First-principles data

- cubic InAgIrMg (space group No. 216), neutral point defect Ag$_\text{Ir}$, 32-atom host supercell, chemical potentials taken from the elemental phases: r²SCAN+SOC (remark: doubtful) E$_{form}$ 0.28 eV
- tetragonal Bi$_{2}$Lu$_{2}$Cs$_{2}$S (space group No. 139), neutral point defect v$_\text{Lu}$, 35-atom host supercell, chemical potentials taken from the elemental phases: PET-OMAD-S (machine-learned potential) E$_{form}$ 3.08 eV
- tetragonal Cd$_{6}$SSe$_{2}$Te$_{3}$ (space group No. 115), neutral point defect Cd$_\text{Te}$ (site 1 of 2), calculated in a cell of 24 atoms: r2SCAN mean outward relaxation of the nearest neighbours around the defect 0.005 angstrom, maximum host-atom displacement Δr$_{max}$ 0.199 angstrom
- Al2O3 (space group Pbcn), Mo substituting for Al, 6.25% Mo: PBEsol (remark: doubtful: the cell isn't fully relaxed) total spin magnetic moment of the cell 3 Bohr magnetons, largest atomic spin magnetic moment 1.739 Bohr magnetons
- La2CoRhO6 (space group R-3), (11-20) surface, 11.2 Å film: HISS total magnetic moment per atom 0.40 μ_B/atom
- Si2Se, S substituting for Se in a sheet, 1 in 16: HISS ionization potential 5.55 eV
- P4N3Cl11 (space group R3), O substituting for N, 1 in 6: PBEsol ΔE$_{sub}$ -0.94 eV
- SnBiSe (space group P3m1), In substituting for Bi (next to 3 Bi and 3 Se), 1 in 8: r2SCAN (remark: doubtful: it includes the strain energy of another functional's geometry) ΔE$_{sub}$ 0.28 eV
- Ni3GaTe2 (space group P63/mmc), sheet, 2 layers: r²SCAN+D3(BJ) computed electronic band gap 0.00 eV
- trigonal ordered Cd$_{0.125}$Hg$_{0.375}$Zn$_{0.5}$S (space group No. 156), neutral point defect v$_\text{Hg}$ (site 1 of 3), calculated in a cell of 48 atoms: r2SCAN mean outward relaxation of the nearest neighbours around the defect -0.264 angstrom, maximum host-atom displacement Δr$_{max}$ 0.271 angstrom
- orthorhombic W$_{3}$Ta (space group No. 71), (010) surface, film 9.0 angstroms in thickness: SOGGA (remark: doubtful: it includes the strain energy of another functional's geometry) E$_{surf}$ 3.59 J m⁻²
- orthorhombic silver(I) dicyanamide (space group No. 62), point defect Mo$_\text{Ag}$, 1 out of 8: r2SCAN (remark: doubtful: differences from other cells or methods may come from unequal k-meshes, smearings or other settings) largest atomic spin magnetic moment 2.483 Bohr magnetons
- In3Al2P3Sb2 (space group R3m), (11-20) surface, 4.2 Å film: AM05 ionization potential 5.16 eV
- tetragonal ordered Ta$_{0.8}$Nb$_{0.2}$C (space group No. 87), (001) surface, film 8.9 angstroms in thickness: HSE12s (remark: doubtful) average DOS within approximately ±0.2 eV of the Fermi level 0.209 states/eV per atom
- triclinic ordered Cu$_{2}$GeTe$_{1.5}$Se$_{1.5}$ (space group No. 1): HSE06 computed electronic band gap 0.59 eV
- orthorhombic Mn$_{4}$NbTi$_{3}$ (space group No. 47), vanadium substituting for Ti (14-fold site), 1 out of 12: OFR2 average DOS within approximately ±0.4 eV of the Fermi level 1.007 states/eV per atom
- rhombohedral Co$_{3}$Hf$_{2}$Sc$_{2}$ (space group No. 166), point defect Zr$_\text{Sc}$, 1 out of 8: r2SCAN average DOS within approximately ±0.4 eV of the Fermi level 0.526 states/eV per atom
- rhombohedral Al$_{4}$Ni$_{2}$Mn (space group No. 166), neutral point defect v$_\text{Mn}$, calculated in a cell of 28 atoms: LDA average DOS within approximately ±0.4 eV of the Fermi level 0.498 states/eV per atom, spin polarization P close to the Fermi level -35.03 %, total spin magnetic moment of the cell 5.625 Bohr magnetons, largest atomic spin magnetic moment 1.908 Bohr magnetons
- monoclinic Cd$_{2}$MgCl$_{6}$ (space group No. 12): TASK hole effective mass m$_{h}$* harmonically averaged over directions 2.084 m₀
- ZnAuNi$_{2}$, thin (100)-oriented layer, approximately 8 Å thick, indexed in the ordered unit cell, with Pt on the outermost Au sites: PBEsol (remark: doubtful) total magnetic moment per atom 0.10 μ_B/atom
- tetragonal Sc$_{4}$YMg (space group No. 123), point defect La$_\text{Y}$, 1 out of 4: r²SCAN+SOC ΔE$_{sub}$ 0.04 eV
- hexagonal AuRbTe (space group No. 194): rSCAN (remark: doubtful: it includes the strain energy of another functional's geometry) E$_{f}$ -0.75 eV atom⁻¹
- rhombohedral Ga$_{4}$PdIr$_{2}$Ba (space group No. 166): PBEsol (remark: doubtful) average DOS within approximately ±0.4 eV of the Fermi level 0.370 states/eV per atom
- tetragonal InPt$_{4}$P (space group No. 123), neutral point defect P$_\text{In}$, calculated in a cell of 24 atoms: LAK average DOS within approximately ±0.4 eV of the Fermi level 0.325 states/eV per atom
- tetragonal Nb$_{7}$BaO$_{9}$ (space group No. 123), point defect Ag$_\text{Nb}$ (site 3 of 3), 14.3% Ag doping: r²SCAN+SOC average DOS within approximately ±0.4 eV of the Fermi level 0.263 states/eV per atom
- Ca2AgIn (space group Pmma), (100) surface, 10.5 Å film: HSE06 (remark: doubtful) average DOS within approximately ±0.2 eV of the Fermi level 0.581 states/eV per atom
- hexagonal InNi$_{6}$Sb (space group No. 187), neutral point defect v$_\text{Ni}$ (site 1 of 2), 24-atom host supercell, chemical potentials taken from the elemental phases: r²SCAN+rVV10 E$_{form}$ 0.79 eV
- tetragonal TlHg$_{2}$LiS$_{4}$ (space group No. 121), point defect Au$_\text{Hg}$, 1 out of 8: DD-r²SCANH computed energy separation between the highest filled and lowest empty states 0.000 eV, largest atomic spin magnetic moment 0.251 Bohr magnetons
- orthorhombic AlZn$_{5}$Cu$_{6}$ (space group No. 65): r²SCAN+rVV10 computed electronic band gap 0.00 eV
- rhombohedral Au$_{3}$Rb$_{2}$CsSbAs (space group No. 160): PBEsol electron effective mass m* 0.29 m₀
- AgAl7 (space group R-3m), In substituting for Al (site 1 of 4), 1 in 28: HSE06 average DOS within approximately ±0.4 eV of the Fermi level 0.320 states/eV per atom
- tetragonal Pb$_{2}$Pt$_{5}$Hf (space group No. 139): rSCAN (remark: doubtful: it includes the strain energy of another functional's geometry) E$_{f}$ -0.31 eV atom⁻¹